a-InGaZnO₄ cooled at a rate of 3 × 10¹² K/s, O atom (bonded to 2 In and 1 Ga at 1.85 to 2.20 Å), quenched sample no. 4, free of defects by LAK on r2SCAN geometries (remark: such values missed their lab check; a learned potential made the glass) → ¹⁷O quadrupole coupling constant (C_Q) 4.94 MHz